Relaxed structures from a DFT study of the reaction Rh(C2H4)2(acac)* → Rh(CH3C(O)CHC(CH2)O)(C2H4)2* + H* on Rh(211) precovered with 7.9 O per nm²

They can include metastable forms and reference structures, such as a clean host or a free molecule. Learned potentials proposed many of the starting structures, and made any amorphous part.

A slab (O14Rh120), relaxed in rev-vdW-DF2 with the first 60 atoms held:
134
Lattice="13.4753 0 0 -2.6951 13.2031 0 0 0 27.5" pbc="T T F"
Rh 6.738 0 6
Rh -0.27 1.32 6
Rh 6.199 2.641 6
Rh -0.808 3.961 6
Rh 5.66 5.281 6
Rh -1.347 6.601 6
Rh 5.121 7.922 6
Rh -1.887 9.242 6
Rh 4.582 10.562 6
Rh -2.426 11.883 6
Rh 2.156 0.44 6.778
Rh 8.624 1.76 6.778
Rh 1.617 3.081 6.778
Rh 8.085 4.401 6.778
Rh 1.078 5.721 6.778
Rh 7.546 7.042 6.778
Rh 0.539 8.362 6.778
Rh 7.007 9.682 6.778
Rh 0 11.002 6.778
Rh 6.468 12.323 6.778
Rh 11.05 0.88 7.556
Rh 4.043 2.2 7.556
Rh 10.511 3.521 7.556
Rh 3.504 4.841 7.556
Rh 9.972 6.161 7.556
Rh 2.965 7.482 7.556
Rh 9.433 8.802 7.556
Rh 2.426 10.122 7.556
Rh 8.894 11.443 7.556
Rh 1.887 12.763 7.556
Rh 0 0 8.334
Rh 6.468 1.32 8.334
Rh -0.539 2.641 8.334
Rh 5.929 3.961 8.334
Rh -1.078 5.281 8.334
Rh 5.39 6.601 8.334
Rh -1.617 7.922 8.334
Rh 4.851 9.242 8.334
Rh -2.156 10.562 8.334
Rh 4.312 11.883 8.334
Rh 8.894 0.44 9.112
Rh 1.887 1.76 9.112
Rh 8.355 3.081 9.112
Rh 1.347 4.401 9.112
Rh 7.816 5.721 9.112
Rh 0.808 7.042 9.112
Rh 7.277 8.362 9.112
Rh 0.27 9.682 9.112
Rh 6.738 11.002 9.112
Rh -0.269 12.323 9.112
Rh 4.312 0.88 9.89
Rh 10.78 2.2 9.89
Rh 3.773 3.521 9.89
Rh 10.241 4.841 9.89
Rh 3.234 6.161 9.89
Rh 9.702 7.482 9.89
Rh 2.695 8.802 9.89
Rh 9.163 10.122 9.89
Rh 2.156 11.443 9.89
Rh 8.624 12.763 9.89
Rh 12.657 3.981 10.618
Rh 5.654 5.252 10.641
Rh 12.112 6.632 10.633
Rh 5.118 7.9 10.62
Rh 11.032 11.904 10.642
Rh 4.039 13.181 10.64
Rh 13.191 1.358 10.657
Rh 6.189 2.611 10.679
Rh 11.565 9.268 10.679
Rh 4.569 10.529 10.668
Rh 2.15 0.457 11.376
Rh 8.599 1.726 11.444
Rh 8.092 4.383 11.385
Rh 1.065 5.749 11.402
Rh 7.533 7.004 11.433
Rh 0.529 8.385 11.377
Rh 6.977 9.656 11.419
Rh 6.463 12.307 11.379
Rh 1.582 3.089 11.465
Rh -0.048 11.004 11.458
Rh 11.05 0.873 12.158
Rh 4.03 2.216 12.167
Rh 10.481 3.515 12.186
Rh 3.51 4.844 12.156
Rh 9.985 6.153 12.179
Rh 2.94 7.495 12.183
Rh 9.435 8.776 12.155
Rh 2.396 10.136 12.165
Rh 8.87 11.441 12.187
Rh 1.871 12.769 12.185
Rh -1.066 5.374 12.914
Rh 5.412 6.51 12.928
Rh 13.443 0.125 12.97
Rh 4.324 11.763 12.987
Rh 6.495 1.193 13.064
Rh -0.559 2.799 13.062
Rh 5.877 3.893 13.07
Rh 11.791 7.972 13.089
Rh 4.889 9.103 13.057
Rh 11.257 10.668 13.084
Rh 1.306 4.572 13.739
Rh 0.777 7.155 13.721
Rh 7.258 8.265 13.724
Rh 6.772 10.893 13.738
Rh -0.281 12.418 13.74
Rh 8.932 0.368 13.826
Rh 8.37 2.977 13.76
Rh 7.781 5.604 13.838
Rh 1.819 1.908 13.874
Rh 0.183 9.822 13.865
Rh 9.684 7.382 14.534
O 1.028 0.276 14.639
Rh 4.255 1.113 14.605
Rh 10.807 2.066 14.576
Rh 3.721 3.712 14.553
Rh 10.499 4.725 14.591
Rh 3.373 6.419 14.598
Rh 2.671 9.024 14.586
Rh 9.115 9.932 14.608
Rh 2.227 11.747 14.64
O 5.409 11.915 14.647
Rh 8.813 12.57 14.621
O 6.978 3.982 14.704
O -0.584 8.16 14.721
O 12.052 3.519 14.832
O 4.356 8.113 14.816
O 5.927 0.241 14.852
O 10.369 11.334 14.862
O 2.371 4.961 15.37
O 9.092 5.726 15.409
O 1.393 10.184 15.428
O 10.168 0.485 15.453
O 2.954 2.156 15.528
O 8.212 8.461 15.454
